First-principles data

With DFT-r2SCAN, we obtain for a Zn atom (with a share of the trapped electrons; neighbours O at 1.97, 2.09 and 2.11 Å; nearest metal Ga at 2.49 Å; 1.76 Å from the defect) at an O vacancy (charge 0; the missing O was bonded to 1 In, 1 Ga and 1 Zn; nearest metals Ga at 1.4 Å, Zn at 1.8 Å, In at 2.2 Å, Zn at 3.0 Å and In at 3.5 Å) in low-density amorphous InGaZnO$_4$ (5.24 g/cm³) (remark: such values missed their lab check; a learned potential made the glass) a ⁶⁷Zn quadrupole coupling C_Q (eQV_zz/h) of 26.9 MHz and an asymmetry parameter η of the electric field gradient tensor of 0.69.